| Crystal | Symmetry | System | Theory | Remark | Result |
|---|---|---|---|---|---|
| RhAl | Pm-3m | N hopping between interstitial positions | PBEsol + harmonic transition-state theory on rescaled r2SCAN geometries and vibrations | not checked against measurements; most of the impurity would be trapped at vacancies, so a measured diffusivity would be lower | log10 of the diffusivity in m²/s (100 °C) -8.8; log10 of the diffusivity in m²/s (400 °C) -7.9; log10 of the diffusivity in m²/s (800 °C) -7.5; activation energy of diffusion (Arrhenius slope at 400 °C) 0.14 eV; log10 of the diffusion prefactor D0 in m²/s (400 °C) -6.9 |
| amorphous In-Ga oxide (In:Ga = 1:5) | - | O atom (neighbours Ga at 1.82 Å (which has 4 O), Ga at 2.04 Å (4 O), Ga at 2.05 Å (4 O); 1.6 Å from the defect) at an O vacancy (charge +1; the missing O was bonded to 3 Ga; nearest metals Ga at 1.5 Å, Ga at 1.9 Å, Ga at 2.1 Å, Ga at 3.2 Å and Ga at 3.5 Å) | HSE06 on r2SCAN geometries | a learned potential made the glass; this form is never the stable one in HSE06 | net s spin on the atom (in its PAW sphere) 0.016 electrons; net p spin on the atom (in its PAW sphere) 0.074 electrons |
| single Mn atom on freestanding InSe monolayer with one Se vacancy in the top Se layer | - | - | HSE06+rVV10 on r2SCAN+rVV10 geometries | the same calculation in r2SCAN+rVV10 missed its lab check | binding energy (at its deepest site, against the free atom, positive if bound) 2.03 eV; energy relative to the free atom (at the transition state for passing through) -0.52 eV; energy relative to an adatom on the pristine sheet (at its deepest site) -1.57 eV; energy relative to an adatom on the pristine sheet (at the transition state for passing through) -0.06 eV |
| reaction Ru(cod)(CO)3* → Ru(CO)3* + cod* on Ru(0001) | - | cod: 1,5-cyclooctadiene | harmonic transition-state theory on RPBE//rev-vdW-DF2 | - | log10 of the backward rate constant in s⁻¹ (300 °C, per site at unit coverages) -6.0; log10 of the reaction probability per collision from the gas (300 °C) -12.8 |
| Si(100)-(2×1), with one Cl on each dimer atom | - | etch step (*Ge)2(*SiCl)SiCl → the surface without it + SiCl2(g) (SiCl2 leaving, with its neighbour's Cl; Ge in place of two of the site's Si neighbours), 1.18 nm² cell | transition-state theory on HSE06-D3(BJ)//r2SCAN+rVV10 | r2SCAN+rVV10 missed its lab check on barriers; for the first to leave a perfect terrace; the products lie above the transition state; the saddle may be that of another motion | log10 of the rate constant of crossing the barrier in s⁻¹ (25 °C) -65.5; log10 of the rate constant of crossing the barrier in s⁻¹ (250 °C) -30.8; log10 of the rate constant of crossing the barrier in s⁻¹ (600 °C) -12.3 |
| a single Rh adatom on Rh(111) with W in a quarter of its top layer | - | - | RPBE | the same calculation in r2SCAN+rVV10 missed its lab check on metal adatoms; the program warned about an electronic state; the added element's arrangement is assumed | adsorption energy from the free atom (negative if bound) -4.666 eV |
| pair of neutral K and Lu atoms in vacuum | - | spin-polarized (unrestricted), lowest state found | scalar-relativistic MP2 | unlike r2SCAN's | net number of unpaired spins (1.1 Å apart) 2; net number of unpaired spins (1.2 Å apart) 2; net number of unpaired spins (1.3 Å apart) 2; net number of unpaired spins (1.4 Å apart) 2 |
| O-site vacancy in an amorphous InGaZnO4 model cooled at 270 K/ps | - | structure 5, 168 atoms per cell | HSE06 (relaxed in HSE06) | a learned potential made the glass; not checked against measurements; corrected for the glass's own relaxation; a lower path may be missing | long-range migration barrier from the deepest site (charge +2) 0.97 eV |